DFT results

At the DD-r2SCAN level, a complex of sulfur replacing oxygen and niobium replacing hafnium in monoclinic HfO2 (most stable geometry for each charge state) (remark: the supercell may bias an open shell's anisotropy; not checked against measurements) shows a lowest eigenvalue of the elastic dipole tensor in charge state -1, with the Fermi level at the VBM (positive for lattice expansion) of -1.7 eV, a second-largest principal value of the elastic dipole tensor Pij at q = -1 with the Fermi level at the valence band edge (positive sign for expansion) of 10.2 eV and a largest elastic dipole eigenvalue at charge -1, Fermi energy at the valence-band maximum (positive if the lattice expands) of 22.5 eV.